First-principles data

With r2SCAN meta-GGA, we obtain for Co3Pt2Si5 (C2/m) a volume of 12.4 Å³ per atom.

With DFT-LDA, we obtain for tetragonal TlNa2Cl5 (I4mm) a lowest optical phonon at the zone centre (negative if imaginary) of -53.16 cm⁻¹.

Calculations on monoclinic Ni2PtCo3FeMn (P2/m) (+1.2% equibiaxial strain in (001)) with PET-OMat-S (machine-learned potential) yield a volume of 12.0 Å³ per atom.

With DFT (PBEsol), we obtain for tetragonal MnAg2GeS4 (I-4) (spin spiral, turn angle 120°) a largest spin moment on one atom of 4.068 μB and an energy relative to the parallel start of -19.59 meV per Mn atom.